Computed values

## BaGd2Sc2O7 (P42/mnm)
DFT-r2SCAN results
rms displacement at 298 K (O, c): 0.086 Å
rms displacement at 298 K (O, perpendicular to c): 0.084 Å

## huntite-type neodymium ferroborate
r2SCAN+U results
rms displacement at 298 K (Nd, c): 0.086 Å
rms displacement at 298 K (Nd, perpendicular to c): 0.085 Å
rms displacement at 298 K (Fe, c): 0.074 Å
rms displacement at 298 K (Fe, perpendicular to c): 0.067 Å
rms displacement at 298 K (B, c): 0.083 Å
rms displacement at 298 K (B, perpendicular to c): 0.069 Å